Computed values

ordered ZnIn₀.₅Ga₀.₅AlO₄ [Pm] by MACE-MPA-0 (machine-learned potential) -> isotropic shear modulus μ (Hill approximation) 63.26 GPa, Young's modulus (Voigt–Reuss–Hill average) 168.8 GPa